{"compound": "Hf2PtZn", "space_group": "Amm2", "method": "r²SCAN", "mean Bader charge (Hf) [e]": 1.60, "mean Bader charge (Pt) [e]": -2.12, "mean Bader charge (Zn) [e]": -1.07}